Calculated properties

Task: estimate the DFT (PBEsol) result for SrAu2Ge2 [I4/mmm] (r2SCAN structure).
Answer: product ρλ of resistivity and mean free path (constant mean free path, along a) 17.0 ×10⁻¹⁶ Ω m², product ρλ of resistivity and mean free path (constant mean free path, along c) 11.2 ×10⁻¹⁶ Ω m² and product ρλ of resistivity and mean free path (constant mean free path, from the conductivity's mean over directions) 14.5 ×10⁻¹⁶ Ω m²

Task: estimate the transition-state theory with Eckart tunneling on ωB97M-V//ωB97X-D3(BJ) result for the reaction of Hf(CH3O)4 with SiH4 to form Hf(CH3O)3(SiH3) and CH3OH in the gas phase (remark: not checked against measurements).
Answer: log10 of the reaction probability per collision (100 °C, high-pressure limit) -24.4, log10 of the reaction probability per collision (200 °C, high-pressure limit) -19.7, log10 of the reaction probability per collision (300 °C, high-pressure limit) -16.7 and log10 of the reaction probability per collision (400 °C, high-pressure limit) -14.5

Task: estimate the one-shot HSE06 on r²SCAN+rVV10 orbitals and geometries result for a free-standing (0001) film of 8 cation layers cut from α (corundum, R-3c) Al2O3 (indexed on a 4.8 × 4.8 × 13.0 Å cell, with 3 H2O taken up on each face per 20 Å² cell) (remark: this method missed its lab check; sensitive to the arrangement of H; the k-mesh can miss a band edge).
Answer: ionisation energy (from the bulk band edge, mean of both faces) 6.51 eV

Q: What does PBEsol on rescaled r²SCAN geometries give for one nitrogen atom introduced into the amorphous Ti42Si8N50 structure (averaged over cells, excluding ZPE) (remark: not checked against measurements; exchange with the host's own atoms wasn't searched, and may be easier; for H in metallic glasses such barriers are mostly above the measured ones; a learned potential made the glass)?
A: The activation energy of permeation (per atom, from N2 gas) is 0.88 eV.

Task: estimate the r²SCAN+rVV10 result for CoCp2 adsorbed on amorphous SiO2 with 4.1 Si-CH3 per nm² (associative (non-dissociative) adsorption at 0.69 nm⁻²) (remark: one small patch, and a learned potential made the glass).
Answer: deformation energy of the surface 0.01 eV, deformation energy of the adsorbate 0.00 eV, interaction energy of the deformed adsorbate and surface -0.52 eV and nonlocal dispersion term of the adsorption energy -0.34 eV

Q: What does LAK on r²SCAN geometries give for a Ga atom (bonded to 4 O; 2.54 Å from the defect) at interstitial H (charge -1; as a hydroxyl; nearest metals Zn at 2.5 Å, Ga at 2.5 Å, In at 2.6 Å, In at 2.7 Å and Zn at 3.0 Å) in reduced-density amorphous InGaZnO4 (ρ = 5.24 g cm⁻³) (remark: such values missed their lab check; a learned potential made the glass; metals trap two of the electrons, and in HSE06 such forms are almost never as stable as charge +1; includes a lasting rearrangement of the glass)?
A: The quadrupole coupling C_Q of ⁷¹Ga is -22.3 MHz.

Task: estimate the harmonic transition-state theory on optB88-vdW//rev-vdW-DF2 result for the reaction Cu(cod)* + O* → Cu* + cyclo[CH(O)CH2CH2CHCHCH2CH2CH]* on Cu(111) (cod: 1,5-cyclooctadiene) (remark: the same calculation in rev-vdW-DF2 missed its lab check on barriers; the saddle is only one stage's, and another may be higher; the barrier may be too low, as DFT didn't follow the whole path; DFT didn't follow the whole path).
Answer: log10 of the forward rate constant in s⁻¹ (200 °C, per site at unit coverages) -1.3, log10 of the forward rate constant in s⁻¹ (300 °C, per site at unit coverages) 1.0, log10 of the forward rate constant in s⁻¹ (400 °C, per site at unit coverages) 2.5 and log10 of the backward rate constant in s⁻¹ (300 °C, per site at unit coverages) 9.2

Q: What does LAK on r²SCAN geometries give for an O atom (bonded to 2 In and 1 Ga; 3.00 Å from the defect) at an O vacancy holding one H (charge -1; as H on metal; the missing O was bonded to 3 In; nearest metals In at 1.8 Å, In at 1.9 Å, In at 2.1 Å, Ga at 3.5 Å and In at 3.7 Å) in amorphous In-Ga-Zn-O (In:Ga:Zn = 3:1:1) (remark: such values missed their lab check; a learned potential made the glass; it may ionize in a larger cell; metals trap two of the electrons, and in HSE06 such forms are almost never as stable as charge +1)?
A: The quadrupole coupling C_Q of ¹⁷O is 5.00 MHz.

Q: What does DFT (PBEsol) give for iron at the ruthenium position in B2 ruthenium monoaluminide (remark: not checked against measurements)?
A: The isotropic principal value of the elastic dipole (positive if it expands the crystal) is -1.9 eV.

Task: estimate the DD-PBE0 on HSE06 geometries result for Se on Si's site next to a vacancy of Si in diamond cubic Si [Fd-3m] (charge +1, spin 1/2, about Cs symmetry, nucleus: Si with 4 Si at 2.35 to 2.36 Å, 3.83 Å from the atom with the most spin, mean of 2 alike).
Answer: net spin on the atom (in its Voronoi cell) 0.037 electrons

Q: What does HSE06 on r²SCAN geometries give for a Ga atom (bonded to 5 O; 3.71 Å from the defect) at an O vacancy (charge 0; the missing O was bonded to 1 In and 3 Zn; nearest metals Zn at 1.5 Å, Zn at 1.7 Å, Zn at 1.8 Å, In at 2.3 Å and Zn at 3.3 Å) in amorphous In-Ga-Zn-O (In:Ga:Zn = 1:1:4) (remark: such values missed their lab check; a learned potential made the glass)?
A: The quadrupole coupling C_Q of ⁷¹Ga is -13.9 MHz.

Q: What does ωB97M-V//r²SCAN+rVV10 give for the reaction Hf* + 4 F* + 3 Hacac(g) → Hf vacancy + HfF(acac)3(g) + 3 HF(g) at a top Hf atom (originally bonded to 5 F and 1 O) on am-HfO2 with 6.7 F per nm² of surface (1.19 nm² surface cell) (remark: r2SCAN+rVV10 missed its lab check on which materials etch; one patch of a glass that a learned potential made; the surface is metastable, as it has a lower form)?
A: The overall reaction energy per atom removed is 3.93 eV.

Q: What does rev-vdW-DF2 give for cyclo[C(CHCH2)CHCHCHCH]/IrSi(011), Si-terminated (axes b < a < c) (remark: this method missed its lab check)?
A: The formation energy (against CH4(g) and H2(g)) is 6.69 eV.

Task: estimate the DFT (r2SCAN) result for a Ga atom (bonded to 4 O; 3.53 Å from the defect) at an O vacancy holding two H (charge +2; as one H on metal and a hydroxyl; the missing O was bonded to 3 Ga; nearest metals Ga at 1.6 Å, Ga at 2.0 Å, Ga at 2.3 Å, Zn at 3.1 Å and Ga at 3.2 Å) in amorphous Ga-Zn-O with Ga:Zn = 2:1 (remark: not checked against measurements; a learned potential made the glass; without the cell's charged background, about 0.2 eV higher per unit of positive charge; with the core hole its sign may differ).
Answer: initial-state Ga 1s binding-energy shift (relative to its element's mean in the defect-free film) 0.18 eV and initial-state Ga 1s binding-energy shift (relative to the same atom without the defect) 0.11 eV

Task: estimate the PBEsol + Boltzmann transport result for fluorite AuAl2(110) with a flat, clean surface (primitive surface mesh) (remark: the same calculation in r2SCAN missed its lab check on pure metals; the bare face reconstructs in a wider cell).
Answer: diffuseness 1 - p of electron scattering (share of drift momentum lost, 0 if specular) 0.241, added resistivity times thickness per surface of a thick film (averaged over current directions) 4.24 μΩ cm nm, added resistivity times thickness per surface of a thick film (current along [1-10]) 2.74 μΩ cm nm, added resistivity times thickness per surface of a thick film (current along [001]) 5.75 μΩ cm nm, diffuseness 1 - p of electron scattering (share of drift momentum lost, 0 if specular) (before relaxation) 0.225 and added resistivity times thickness per surface of a thick film (if it were fully diffuse) 17.57 μΩ cm nm

Q: What does optB88-vdW on rev-vdW-DF2 geometries give for an ordered monolayer of the phosphonic acid C8H19O3P (R-PO(OH)2 → RPO3* + H2, R = octyl) on clean ruthenium (0001) surface (packing density 4.54 molecules/nm², 2 per supercell) (remark: not checked against measurements; noisy by about 0.05 eV)?
A: The work function of the uncoated surface is 5.32 eV.

Task: estimate the r²SCAN+rVV10 result for a free-standing graphene sheet with one C atom on it and a V_6 pore (one missing hexagon) whose 6 edge atoms are replaced by N (at its landing site).
Answer: distance from the sheet's mid-plane 0.00 Å, Bader charge of C 0.67 e, magnetic moment in the PAW sphere of C 0.00 μB, shortest distance from the guest C to the sheet's N 1.48 Å, largest displacement of an atom of the sheet 0.27 Å and net spin moment 0.00 μB

Task: estimate the hybrid DFT (HSE06) result for a vacant O site with NH introduced, located close to where amorphous SiO2 meets amorphous InGaZnO4 in model 2 (1.3 Å from interface 2 on the amorphous InGaZnO4 side) (remark: one site in one model).
Answer: net spin moment (charge state 0) 0.00 μB

Task: estimate the HISS + transition-state theory with a kT/h prefactor result for silicon dangling bond with two N neighbors and one O neighbor, near the interface between Si(001) and Si4O5N2 (1.9 Å into the amorphous Si4O5N2 from interface 1, total charge 0, reaction: Si• + H2O → Si-OH + H) (remark: one path at one site in one model; an end point may not be fully relaxed; more than one step, with one saddle converged; not checked against measurements).
Answer: log10 of the zero-point-corrected reverse rate per second (at 125 °C) 1.3 and log10 of the zero-point-corrected reverse rate per second (at 400 °C) 6.3

Q: What does r²SCAN+rVV10 give for the reaction [C2H5O]* + HfI4 → I* + [C2H5O]HfI3 at a full inhibitor layer of ethanol (bound by EtOH → C2H5O* + ½ H2; 6.7 per nm²) on bare W(110) (1.48 nm² cell) (remark: not checked against measurements; a lower path may exist; from a constrained structure, not a true saddle)?
A: The transition-state energy (relative to the separated reactants) is -0.09 eV and the activation barrier (from the adsorbed state) is 0.53 eV.

Task: estimate the r²SCAN+rVV10 result for Si0.5Ge0.5(100)-(2×1), with one H on each dimer atom, after replacing 3.3 H per nm² by Cl (1.23 nm² cell) (remark: one random arrangement of the alloy).
Answer: mean Bader charge before the modification (surface Si bonded to 1 Cl of the added atoms) 0.86 e, mean Bader charge after the modification (surface Si bonded to 1 Cl of the added atoms) 0.85 e, mean length of the intact back bonds to Ge, Si before the modification (surface Si bonded to 1 Cl of the added atoms) 2.398 Å and mean length of the intact back bonds to Ge, Si after the modification (surface Si bonded to 1 Cl of the added atoms) 2.400 Å

Q: What does PBE0-D3(BJ)/SMD//B3LYP-D4 with 12 explicit outer waters give for the conversion of [BF(OH)2(H2O)] to [BF2(OH)(H2O)] in water with uptake of HF and release of H2O (remark: not checked against measurements, and ωB97M-V/SMD's mean absolute error on binding constants is 1.8 log units)?
A: The log10 of the equilibrium constant at 25 °C is 3.2.

Q: What does optB88-vdW//rev-vdW-DF2 give for the reaction acac* + NH3* → Hacac* + NH2* on Mo(111) (Hacac: acetylacetone (enol), acac: acetylacetonate) (remark: the same calculation in rev-vdW-DF2 missed its lab check)?
A: The activation barrier from the separately adsorbed reactants is 1.09 eV.

Task: estimate the HSE06 on r²SCAN+rVV10 geometries result for antipolar orthorhombic Hf0.5Zr0.5O2 (Pbca) with 6.25% of the cations replaced by Ta and 3.12% of the anions by N (stress-free, Hf15Zr15Ta2O62N2 SQS supercell, one configuration) (remark: not checked against measurements).
Answer: energy relative to the polar Pca21 phase -8.8 meV per formula unit

Q: What does ωB97M-V/SMD//B3LYP-D4 give for the Si–Cl cleavage reaction of SiCl2(OH)-Cl with OH⁻ in water (explicit solvation by 3 further H2O, 1 mol dm⁻³ etchant, by an associative mechanism) (remark: this method missed its lab check)?
A: The Gibbs energy barrier at 25 °C (largest rise from the reactants or any minimum reached first) is 68.7 kJ/mol and the log10 of the Eyring rate per bond in s⁻¹ (25 °C, 1 mol/L of etchant) is 0.8.

Task: estimate the r²SCAN+rVV10 result for the reaction Si-O + H2O → Si-OH + H-O of one molecule with one Si-O bond in organosilicate glass (SiCOH) with CH2 as a quarter of its bridges (modelled as Si32C16O48H32) (at one 1.64 Å bond picked as typical, with the attacked Si bonded to 2 O and 2 C, and the leaving O to 2 Si at an angle of 131° to the bond) (remark: this method missed its lab check on reaction energies; the glass is a bond-switching model).
Answer: free energy of reaction (each gas at 1 bar, 25 °C) 1.36 eV, free energy of reaction (each gas at 1 bar, 400 °C) 1.96 eV and free energy of reaction (each gas at 1 bar, 900 °C) 2.71 eV

Task: estimate the PBEsol on r²SCAN geometries result for As on Si's site at the single Shockley stacking fault (4,2) on (0001) in SiC [P63mc] (6H polytype, Zhdanov numbers counted towards the Si face, charge +1) (remark: not checked against measurements).
Answer: segregation energy (on the site nearest the fault plane, negative if bound, from the side of the polar fault on which the guest's energy is lower) 0.050 eV and segregation energy (on the lowest site near the fault, negative if bound, from the side of the polar fault on which the guest's energy is lower) 0.005 eV

Q: What does rev-vdW-DF2 with HSE06 band edges give for copper at the titanium position in rhombohedral barium titanium oxide (chemical potentials referenced to the elemental phases) (remark: not checked against measurements)?
A: The formation energy with Fermi level in mid gap is 8.65 eV and the most stable charge with Fermi level in mid gap is -2 e.

Q: What does r²SCAN-D4/SMD//B3LYP-D4 give for the aqueous cleavage of the Sn-O bond of Sn(OH)3-OSn(OH)3 (a cluster model of SnO2) by acid hydrolysis with H3O⁺ (2 further explicit waters, etchant at 1 mol/L, hydrolysis) (remark: this method missed its lab check; the metal has fewer neighbors than in many solids, so may react far more easily than its film; the metal may hold too few waters; ωB97M-V's barriers on metals are below measured ones; forms with a further bridge, which can be much lower, were left out)?
A: The Gibbs energy barrier at 25 °C (largest rise from the reactants or any minimum reached first) is 55.9 kJ/mol and the log10 of the Eyring rate per bond in s⁻¹ (25 °C, 1 mol/L of etchant) is 3.0.

Task: estimate the HSE06 on r²SCAN+rVV10 geometries result for anatase TiO2 co-doped with 1 La and 1 Ta on Ti sites per 8 formula units (most favorable arrangement found, P1 symmetry, no external stress) (remark: not checked against measurements).
Answer: calculated band gap 3.76 eV

Q: What does DFT (r2SCAN) give for silicon on the molybdenum site in tetragonal pentamolybdenum trisilicide [No. 140] (Wyckoff site with multiplicity 16 and point symmetry m..)?
A: The relaxation volume (128-site supercell) is 0.0 Å³ and the Bader charge of the antisite Si atom is -0.09 e.

Q: What does DFT (PBEsol) give for tetragonal (P42/nmc) ZrO2 with Ce on 12.5% of the cation sites (clamped to the polar phase's (111) plane at +2% biaxial strain, in its own lowest orientation, one quasi-random Zr28Ce4O64 cell) (remark: the same calculation in r2SCAN+rVV10 missed its lab check; the tetragonal cell is distorted, and is tetragonal only on average)?
A: The mean static permittivity (at fixed strain) is 69.3, the static permittivity normal to the film (at fixed strain, with its fourfold axis at about 55° to the film's normal) is 31.6, the lowest principal static permittivity (at fixed strain) is 22.1, the middle principal static permittivity (at fixed strain) is 37.0 and the highest principal static permittivity (at fixed strain) is 148.9.